Computed values

Compound	Space group	Case	Method	Remark	Result
gas-phase ligand exchange Ga(CH3)3 + Al(N(CH3)2)3 → Ga(N(CH3)2)(CH3)2 + Al(N(CH3)2)2(CH3)	-	-	ωB97X-D3(BJ)	-	R_Ga–C (reacting bond in reactant 1) 1.97 angstrom; first-reactant Mayer bond order for the Ga–C bond that undergoes reaction 1.03; net charge on the Ga atom in reactant 1 by Hirshfeld partitioning 0.52 e; length of the aluminum–nitrogen bond that reacts in the second reactant 1.78 angstrom; MBO(Al–N) for the reacting bond in the second reactant 1.11; Hirshfeld charge of the aluminum atom in the second reactant 0.58 e
Mo3Al	Pm-3n, #223	solute Li atoms, rich limits from the elemental reference phases or the onset of spontaneous vacancy formation, neglecting secondary compound phases	optB86b-vdW on r²SCAN geometries	the same calculation in r2SCAN missed its lab check; this route is in doubt	equilibrium activation energy for diffusion by the Mo vacancy mechanism, relative to its most stable site (Mo-rich limit) 6.43 eV; activation energy for Mo-vacancy-mediated diffusion at equilibrium under Al-rich conditions, referenced to the most stable site 5.44 eV